Simulation summary

[SCAN] SnZnTe₂ (I4/mcm, #140) (remark: doubtful: it includes the strain energy of another functional's geometry): E_f = 0.20 eV per atom
[SevenNet-0 (machine-learned potential)] MgZn3O4 (Cm), +1% uniaxial strain along [001]: mean atomic volume = 12.4 Å³/atom
[TPSS] GeSi₂ (C2/m, #12), +3.6% [100] uniaxial strain: calculated direct band gap = 0.892 eV
[DFT-PBE] Mo₄Ge₃Sn (R3m, #160): mean atomic volume = 17.9 Å³/atom
[DFT-PBE] MgCdZn₂O₄ (Cm, #8), (001) in-plane biaxial strain of -2%: CBM effective mass = 0.17 m_0
[DFT-PBE] Sr2TiSnO6 (I4/m), +2% uniaxial strain along [110]: E_strain = 3.239 meV/atom, uniaxial stress (tension positive) = 4.106 GPa
[DFT-PBE] FeMn3PtNi3 (P-4m2): density of states N(E) averaged over approximately EF ± 0.2 eV = 0.768 states/eV per atom, spin polarization P close to the Fermi level = -7.11 %, highest spin magnetic moment among all atomic sites = 3.281 Bohr magnetons
[WC] Cd₂Sc₂InGaO₈ (C2/m, #12), (010) in-plane biaxial strain of -3%: CBM effective mass = 0.25 m_0
[PBE+D4] CdInTeSe (P4/mmm, #123): density of states N(E) averaged over approximately EF ± 0.2 eV = 0.227 states/eV per atom, Fermi-surface average of vF = 11.19 10⁵ m/s
[DFT (r2SCAN)] Ti5Te4 (I4/m): E_f = -0.77 eV per atom
[hybrid DFT (HSE06)] Mg₂SnSe₆Te, 2D sheet: electron affinity χ = 4.41 eV
[DFT (r2SCAN)] Al4HfGeSi2O14 (Cm): mass density = 4.477 g/cc, mean nearest-neighbour (NN) spacing = 1.717 angstrom, cell parameter a = 10.06 angstrom, lattice parameter b = 7.684 angstrom, unit cell dimension c = 6.410 angstrom, ∠(a, c) of the conventional cell = 106.8 degrees